compound; theory; remark; jump rate per path over the step edge to the lower terrace at 25 °C [s⁻¹]; jump rate per path over the step edge to the lower terrace at 100 °C [s⁻¹]; jump rate per path over the step edge to the lower terrace at 250 °C [s⁻¹]; jump rate per path over the step edge to the lower terrace at 400 °C [s⁻¹]
isolated In(ads) at step B (triangular microfacet) of Au(111); transition-state theory on PBEsol with r²SCAN+rVV10's prefactor; the same calculation in r2SCAN+rVV10 missed its lab check on barriers; 4.5e+08; 2e+09; 1.1e+10; 3e+10
single Zr atom adsorbed at an A-type, square-microfaceted step of Ru(0001); transition-state theory on PBEsol; the same calculation in r2SCAN+rVV10 missed its lab check on barriers; 2.9; 690; 360000; 1.1e+07